DFT results

gaseous MoFCl, name: chlorofluoromolybdenum by CCSD(T)//ωB97X-D3(BJ) (remark: not checked against measurements) => vertical ionization potential 9.02 eV, adiabatic ionization energy 8.71 eV, VEA 1.21 eV, EA (adiabatic) 1.97 eV, anion vertical detachment energy 2.41 eV
gaseous SiMe3(OMe), name: methoxytrimethylsilane by B2GP-PLYP-D3(BJ)//ωB97X-D3(BJ) (remark: not checked against measurements) => vertical ionization potential 9.97 eV, adiabatic ionization energy 9.17 eV